Compound, Functional, Remark, Result
a-Sb0.4Se0.34As0.26, r2SCAN+rVV10, a learned potential made the glass, isochoric specific heat capacity from harmonic phonons at 500 K 0.259 J/g·K; isochoric specific heat capacity from harmonic phonons at 600 K 0.260 J/g·K
amorphous Si93Al7 oxynitride with 72% N, r2SCAN+rVV10, a learned potential made the glass, isochoric specific heat capacity from harmonic phonons at 500 K 0.961 J/g·K; isochoric specific heat capacity from harmonic phonons at 600 K 1.03 J/g·K
a-Te0.71Se0.18Ge0.11, r2SCAN+rVV10, a learned potential made the glass, isochoric specific heat capacity from harmonic phonons at 500 K 0.219 J/g·K; isochoric specific heat capacity from harmonic phonons at 600 K 0.219 J/g·K
Zr0.67Co0.33 amorphous alloy, DFT-r2SCAN, a learned potential made the glass, isochoric specific heat capacity from harmonic phonons at 500 K 0.305 J/g·K; isochoric specific heat capacity from harmonic phonons at 600 K 0.306 J/g·K
Co0.81Ta0.19 amorphous alloy, DFT-r2SCAN, a learned potential made the glass, isochoric specific heat capacity from harmonic phonons at 100 K 0.180 J/g·K; isochoric specific heat capacity from harmonic phonons at 150 K 0.234 J/g·K; isochoric specific heat capacity from harmonic phonons at 200 K 0.260 J/g·K; isochoric specific heat capacity from harmonic phonons at 250 K 0.275 J/g·K; isochoric specific heat capacity from harmonic phonons at 300 K 0.283 J/g·K; isochoric specific heat capacity from harmonic phonons at 400 K 0.292 J/g·K
a-Se0.42Ge0.3Si0.28, r2SCAN+rVV10, a learned potential made the glass, isochoric specific heat capacity from harmonic phonons at 500 K 0.382 J/g·K; isochoric specific heat capacity from harmonic phonons at 600 K 0.386 J/g·K
a-Zr0.48Si0.26Hf0.17La0.09O1.96, r2SCAN+rVV10, a learned potential made the glass, isochoric specific heat capacity from harmonic phonons at 500 K 0.511 J/g·K; isochoric specific heat capacity from harmonic phonons at 600 K 0.531 J/g·K
amorphous Al70Zr24Si6 oxide, r2SCAN+rVV10, a learned potential made the glass, isochoric specific heat capacity from harmonic phonons at 500 K 0.809 J/g·K; isochoric specific heat capacity from harmonic phonons at 600 K 0.848 J/g·K
a-Zr0.84Al0.16O1.92, r2SCAN+rVV10, a learned potential made the glass, isochoric specific heat capacity from harmonic phonons at 500 K 0.579 J/g·K; isochoric specific heat capacity from harmonic phonons at 600 K 0.600 J/g·K
a-Se0.84Sb0.09As0.07, r2SCAN+rVV10, a learned potential made the glass, isochoric specific heat capacity from harmonic phonons at 500 K 0.297 J/g·K; isochoric specific heat capacity from harmonic phonons at 600 K 0.299 J/g·K
a-Hf0.5Ti0.33W0.17O2.17, r2SCAN+rVV10, a learned potential made the glass, isochoric specific heat capacity from harmonic phonons at 500 K 0.406 J/g·K; isochoric specific heat capacity from harmonic phonons at 600 K 0.421 J/g·K
a-InZnOx (In:Zn = 60:40), r2SCAN+rVV10, a learned potential made the glass, isochoric specific heat capacity from harmonic phonons at 500 K 0.454 J/g·K; isochoric specific heat capacity from harmonic phonons at 600 K 0.466 J/g·K
a-Se0.46Te0.32Sb0.17Ge0.05, r2SCAN+rVV10, a learned potential made the glass, isochoric specific heat capacity from harmonic phonons at 100 K 0.192 J/g·K; isochoric specific heat capacity from harmonic phonons at 150 K 0.217 J/g·K; isochoric specific heat capacity from harmonic phonons at 200 K 0.228 J/g·K; isochoric specific heat capacity from harmonic phonons at 250 K 0.234 J/g·K; isochoric specific heat capacity from harmonic phonons at 300 K 0.238 J/g·K; isochoric specific heat capacity from harmonic phonons at 400 K 0.241 J/g·K
amorphous Si69Al31 oxide, r2SCAN+rVV10, a learned potential made the glass; the cells have voids, isochoric specific heat capacity from harmonic phonons at 100 K 0.263 J/g·K; isochoric specific heat capacity from harmonic phonons at 150 K 0.419 J/g·K; isochoric specific heat capacity from harmonic phonons at 200 K 0.550 J/g·K; isochoric specific heat capacity from harmonic phonons at 250 K 0.660 J/g·K; isochoric specific heat capacity from harmonic phonons at 300 K 0.752 J/g·K; isochoric specific heat capacity from harmonic phonons at 400 K 0.890 J/g·K
amorphous silicon boron oxynitride (Si0.92B0.08O0.621N0.893), r2SCAN+rVV10, a learned potential made the glass, isochoric specific heat capacity from harmonic phonons at 100 K 0.189 J/g·K; isochoric specific heat capacity from harmonic phonons at 150 K 0.341 J/g·K; isochoric specific heat capacity from harmonic phonons at 200 K 0.480 J/g·K; isochoric specific heat capacity from harmonic phonons at 250 K 0.603 J/g·K; isochoric specific heat capacity from harmonic phonons at 300 K 0.707 J/g·K; isochoric specific heat capacity from harmonic phonons at 400 K 0.867 J/g·K
"a-Te-Ge-Si (25 at.% Ge and 25 at.% Si, balance Te)", r2SCAN+rVV10, a learned potential made the glass, isochoric specific heat capacity from harmonic phonons at 100 K 0.186 J/g·K; isochoric specific heat capacity from harmonic phonons at 150 K 0.222 J/g·K; isochoric specific heat capacity from harmonic phonons at 200 K 0.242 J/g·K; isochoric specific heat capacity from harmonic phonons at 250 K 0.253 J/g·K; isochoric specific heat capacity from harmonic phonons at 300 K 0.261 J/g·K; isochoric specific heat capacity from harmonic phonons at 400 K 0.269 J/g·K
a-Si0.71Ge0.15Al0.14O1.93, r2SCAN+rVV10, a learned potential made the glass, isochoric specific heat capacity from harmonic phonons at 100 K 0.252 J/g·K; isochoric specific heat capacity from harmonic phonons at 150 K 0.391 J/g·K; isochoric specific heat capacity from harmonic phonons at 200 K 0.506 J/g·K; isochoric specific heat capacity from harmonic phonons at 250 K 0.603 J/g·K; isochoric specific heat capacity from harmonic phonons at 300 K 0.683 J/g·K; isochoric specific heat capacity from harmonic phonons at 400 K 0.805 J/g·K
a-Hf0.57Mg0.43O1.57, r2SCAN+rVV10, a learned potential made the glass, isochoric specific heat capacity from harmonic phonons at 500 K 0.417 J/g·K; isochoric specific heat capacity from harmonic phonons at 600 K 0.431 J/g·K
a-Al0.58Si0.28Ca0.14O1.57, r2SCAN+rVV10, a learned potential made the glass, isochoric specific heat capacity from harmonic phonons at 500 K 0.973 J/g·K; isochoric specific heat capacity from harmonic phonons at 600 K 1.03 J/g·K
Co0.56Fe0.22Nb0.17B0.05 amorphous alloy, DFT-r2SCAN, a learned potential made the glass, isochoric specific heat capacity from harmonic phonons at 100 K 0.221 J/g·K; isochoric specific heat capacity from harmonic phonons at 150 K 0.296 J/g·K; isochoric specific heat capacity from harmonic phonons at 200 K 0.335 J/g·K; isochoric specific heat capacity from harmonic phonons at 250 K 0.357 J/g·K; isochoric specific heat capacity from harmonic phonons at 300 K 0.370 J/g·K; isochoric specific heat capacity from harmonic phonons at 400 K 0.384 J/g·K
a-Te0.61Ge0.33Se0.06, r2SCAN+rVV10, a learned potential made the glass, isochoric specific heat capacity from harmonic phonons at 500 K 0.231 J/g·K; isochoric specific heat capacity from harmonic phonons at 600 K 0.232 J/g·K
a-Se0.49Si0.45As0.06, r2SCAN+rVV10, a learned potential made the glass, isochoric specific heat capacity from harmonic phonons at 100 K 0.230 J/g·K; isochoric specific heat capacity from harmonic phonons at 150 K 0.298 J/g·K; isochoric specific heat capacity from harmonic phonons at 200 K 0.343 J/g·K; isochoric specific heat capacity from harmonic phonons at 250 K 0.372 J/g·K; isochoric specific heat capacity from harmonic phonons at 300 K 0.391 J/g·K; isochoric specific heat capacity from harmonic phonons at 400 K 0.413 J/g·K
amorphous Si64C26N10 at 2.417 g/cm³, r2SCAN+rVV10, a learned potential made the glass, isochoric specific heat capacity from harmonic phonons at 100 K 0.220 J/g·K; isochoric specific heat capacity from harmonic phonons at 150 K 0.392 J/g·K; isochoric specific heat capacity from harmonic phonons at 200 K 0.537 J/g·K; isochoric specific heat capacity from harmonic phonons at 250 K 0.652 J/g·K; isochoric specific heat capacity from harmonic phonons at 300 K 0.741 J/g·K; isochoric specific heat capacity from harmonic phonons at 400 K 0.863 J/g·K
a-Sn0.39Zn0.39Ga0.22O1.5, r2SCAN+rVV10, a learned potential made the glass, isochoric specific heat capacity from harmonic phonons at 100 K 0.188 J/g·K; isochoric specific heat capacity from harmonic phonons at 150 K 0.276 J/g·K; isochoric specific heat capacity from harmonic phonons at 200 K 0.344 J/g·K; isochoric specific heat capacity from harmonic phonons at 250 K 0.394 J/g·K; isochoric specific heat capacity from harmonic phonons at 300 K 0.431 J/g·K; isochoric specific heat capacity from harmonic phonons at 400 K 0.478 J/g·K
a-Ge0.36Te0.31Se0.17Sb0.16, r2SCAN+rVV10, a learned potential made the glass, isochoric specific heat capacity from harmonic phonons at 500 K 0.250 J/g·K; isochoric specific heat capacity from harmonic phonons at 600 K 0.251 J/g·K
amorphous Hf55Ta45 oxide, r2SCAN+rVV10, a learned potential made the glass, isochoric specific heat capacity from harmonic phonons at 100 K 0.120 J/g·K; isochoric specific heat capacity from harmonic phonons at 150 K 0.176 J/g·K; isochoric specific heat capacity from harmonic phonons at 200 K 0.220 J/g·K; isochoric specific heat capacity from harmonic phonons at 250 K 0.254 J/g·K; isochoric specific heat capacity from harmonic phonons at 300 K 0.279 J/g·K; isochoric specific heat capacity from harmonic phonons at 400 K 0.312 J/g·K
a-S0.48Si0.24Ge0.22Te0.06, r2SCAN+rVV10, a learned potential made the glass, isochoric specific heat capacity from harmonic phonons at 500 K 0.513 J/g·K; isochoric specific heat capacity from harmonic phonons at 600 K 0.522 J/g·K
amorphous Ge36Se64, r2SCAN+rVV10, a learned potential made the glass, isochoric specific heat capacity from harmonic phonons at 500 K 0.318 J/g·K; isochoric specific heat capacity from harmonic phonons at 600 K 0.320 J/g·K
amorphous Sb36Se64, r2SCAN+rVV10, a learned potential made the glass, isochoric specific heat capacity from harmonic phonons at 100 K 0.203 J/g·K; isochoric specific heat capacity from harmonic phonons at 150 K 0.232 J/g·K; isochoric specific heat capacity from harmonic phonons at 200 K 0.245 J/g·K; isochoric specific heat capacity from harmonic phonons at 250 K 0.251 J/g·K; isochoric specific heat capacity from harmonic phonons at 300 K 0.255 J/g·K; isochoric specific heat capacity from harmonic phonons at 400 K 0.259 J/g·K
a-B0.55C0.33N0.12 (3.109 g/cm3), r2SCAN+rVV10, a learned potential made the glass; the glass is under strong stress, isochoric specific heat capacity from harmonic phonons at 100 K 0.0945 J/g·K; isochoric specific heat capacity from harmonic phonons at 150 K 0.251 J/g·K; isochoric specific heat capacity from harmonic phonons at 200 K 0.446 J/g·K; isochoric specific heat capacity from harmonic phonons at 250 K 0.649 J/g·K; isochoric specific heat capacity from harmonic phonons at 300 K 0.842 J/g·K; isochoric specific heat capacity from harmonic phonons at 400 K 1.17 J/g·K
amorphous Co70B30, DFT-r2SCAN, a learned potential made the glass, isochoric specific heat capacity from harmonic phonons at 500 K 0.520 J/g·K; isochoric specific heat capacity from harmonic phonons at 600 K 0.531 J/g·K
amorphous silicon yttrium oxynitride (Si0.72Y0.28O1.284N0.384), r2SCAN+rVV10, a learned potential made the glass, isochoric specific heat capacity from harmonic phonons at 100 K 0.212 J/g·K; isochoric specific heat capacity from harmonic phonons at 150 K 0.335 J/g·K; isochoric specific heat capacity from harmonic phonons at 200 K 0.438 J/g·K; isochoric specific heat capacity from harmonic phonons at 250 K 0.522 J/g·K; isochoric specific heat capacity from harmonic phonons at 300 K 0.592 J/g·K; isochoric specific heat capacity from harmonic phonons at 400 K 0.694 J/g·K